Computed values

r²SCAN+rVV10 run on BaAs₂P (C2/m) finished: bulk modulus B = 44 GPa
r²SCAN+rVV10 run on C₁₃H₁₉NO₄ (P2₁) finished: mean atomic volume = 8 Å^3/atom
r2SCAN meta-GGA run on CaOBr2 (Cm) finished: mean atomic volume = 24 Å^3/atom
r2SCAN meta-GGA run on Cu₂NdSr₂TlO₇ (Pmm2) finished: electron effective mass for density of states calculations = 2.5 mₑ, effective density of states in the conduction band at 300 K = 9.8e+19 cm⁻³, splitting between the lowest CB and the next like-spin CB = 0.00 eV, hole effective mass mh* = 0.58 mₑ, valence band DOS mass = 3.1 mₑ, effective density of states at the valence band edge at 300 K = 1.4e+20 cm⁻³
r²SCAN+rVV10 run on C₁₂H₁₄I₂N₂Zn (C2/c) finished: EFG tensor eigenvalue Vzz for N = -5.16 ×10²¹ V/m², nitrogen electric field gradient (EFG) asymmetry parameter = 0.41, size of the N NMR quadrupolar coupling CQ = 2.55 MHz, max. NQR freq. (N) = 2.17 MHz, EFG tensor eigenvalue Vzz for Zn = -2.72 ×10²¹ V/m², zinc electric field gradient (EFG) asymmetry parameter = 0.24
r2SCAN meta-GGA run on ZnPdNiZr (F4̄3m) finished: density of states at the Fermi level = 0.61 per eV per atom
r2SCAN meta-GGA run on TaMn4Al (F-43m) finished: size of the Mn NMR quadrupolar coupling CQ = 23.9 MHz, max. NQR freq. (Mn) = 6.49 MHz, EFG tensor eigenvalue Vzz for Al = -0.33 ×10²¹ V/m², aluminum electric field gradient (EFG) asymmetry parameter = 0.00, size of the Al NMR quadrupolar coupling CQ = 1.18 MHz, max. NQR freq. (Al) = 0.355 MHz
r²SCAN shifted to the HSE06 gap run on NaLiCeF6 (P-31c) finished: direct-transition absorption onset at α = 1 × 10⁴ cm⁻¹ = 5.54 eV, computed optical absorption onset relative to Eg = 0.21 eV, direct-transition absorption onset at α = 10 × 10⁴ cm⁻¹ = 5.74 eV, α_dir(589 nm) = 0.00 per μm, theoretical maximum power conversion efficiency of a 0.5 μm thick solar cell from direct absorption = 0.0 %
r2SCAN meta-GGA run on Sn₄PtY (Cmcm) finished: ρλ product along the least favorable axis = 66.3 ×10⁻¹⁶ Ω m²
r2SCAN meta-GGA run on La4MgSn12 (Im-3m) finished: ΔEf = -0.5 eV per atom
r2SCAN meta-GGA run on InAuCa₄N₂ (Amm2) finished: Ca 3d partial density of states at the Fermi level per eV per Ca atom = 0.10, Au 5d partial density of states at the Fermi level per eV per Au atom = 0.046, In 5s partial density of states at the Fermi level per eV per In atom = 0.024, In 5p partial density of states at the Fermi level per eV per In atom = 0.77, N 2p partial density of states at the Fermi level per eV per N atom = 0.083
r2SCAN meta-GGA run on Zn₂AgK₃F₉ (P3̄m1) finished: mean atomic volume = 14 Å^3/atom